Computed values

[r2SCAN meta-GGA] cubic aluminum arsenide, Ge-on-Al substitution (Ge_Al), charge +1 (remark: such values missed their lab check): initial-state As 3d binding-energy shift from the perfect crystal (mean over 4 atoms 2.5 Å from the defect's centre) = 0.85 eV